First-principles data

In$_{2}$Al$_{4}$Sb$_{3}$As$_{3}$ in P3m1 was studied in PET-OMat-S (machine-learned potential), where its enthalpy of formation equals -0.20 eV per atom.
the La-Co-Sn compound LaCoSn$_{4}$ in Cmcm (on the lattice of LaCoIn4) was studied in DFT (LDA), where its electronic DOS in a window of about ±0.4 eV centered on the Fermi energy equals 0.593 states/eV per atom.
Within hybrid DFT (HSE06), Cs$_{3}$NbSe$_{2}$Te$_{2}$ in Fmm2 is found to have an atomic volume of 46.2 Å^3/atom.
Mo4Cr3WMn4Mg4 in P-43m was studied in DFT-PBEsol (remark: doubtful), where its density ρ equals 7.696 g/cm^3, its average nearest-neighbour interatomic distance equals 2.613 Å, its cell parameter a equals 6.078 Å and its mean distance d$_{avg}$ of the 14 nearest atoms from the Mg site equals 2.807 Å.
Within DFT (LDA), In4N2PAs in P3m1 is found to have an electronic DOS in a window of about ±0.2 eV centered on the Fermi energy of 0.148 states/eV per atom.
the tin platinum sulfide SnPtS$_{4}$ in P$\bar{4}$m2 was studied in hybrid DFT (HSE06), where its calculated energy band gap equals 2.27 eV.
Within TASK, Mn$_{6}$CAs$_{2}$ in P$\bar{3}$1m (at 10 GPa) is found to have a calculated energy band gap of 0.00 eV.
Within DFT-PBEsol, the calcium aluminum arsenide CaAl$_{2}$As$_{2}$ in R$\bar{3}$m (+3.6% shear strain between [1-100] and [11-20]) is found to have an E$_{strain}$ of 4.429 meV atom⁻¹ and a shearing stress of 1.716 GPa.
the Fe-Ir-Pt-Ga compound FeIrPtGa in F$\bar{4}$3m (on the lattice of FeIrNiGa) was studied in hybrid DFT (HSE06), where its electronic DOS in a window of about ±0.2 eV centered on the Fermi energy equals 0.471 states/eV per atom, its near-E$_{F}$ spin polarization equals -50.69 % and its maximum spin magnetic moment on a single atom equals 3.523 μB.
Cu4Ag2Al9 in C2/m was studied in WC, where its electronic DOS in a window of about ±0.4 eV centered on the Fermi energy equals 0.320 states/eV per atom.
SnGe3S2Te2 in R-3m was studied in DFT-PBEsol, where its enthalpy of formation equals -0.21 eV per atom.
Within DFT (LDA), rhombohedral RbK₂Cu₃P₂ in R-3m (ε_[11-20] = +0.75%, uniaxial) (remark: doubtful) is found to have an orientationally averaged effective hole mass (harmonic average) of 0.859 mₑ.
Within mBEEF, the strontium tungsten tin oxide Sr$_{4}$WSnO$_{8}$ in P4/mmm is found to have an optical reflectivity at a wavelength of 589 nm of 5.635 %, a n at 589 nm of 1.621, an extinction coefficient k at 589 nm of 0.038, a n at 193 nm of 2.137 and an extinction coefficient k at 193 nm of 0.543.
the Ta-Mo compound Ta$_{2}$Mo$_{5}$ in R$\bar{3}$m (-2% biaxial strain in the (10-10) plane) was studied in PET-OMat-S (machine-learned potential), where its atomic volume equals 16.1 Å^3/atom.
the Pd-Cu-In compound Pd$_{2}$CuIn in P4/mmm (+2% biaxial strain in the (110) plane) was studied in DFT (r2SCAN), where its ε$_{⊥}$ (normal to the (110) plane) equals -1.679 %.
the lanthanum fluoride LaF$_{3}$ in P6$_{3}$/mmc (+1% uniaxial strain along [0001]) was studied in DFT-PBEsol, where its median of the energy distribution of optical transitions equals 11.27 eV, its E$_{strain}$ equals 0.715 meV atom⁻¹ and its uniaxial stress (tension positive) equals 2.180 GPa.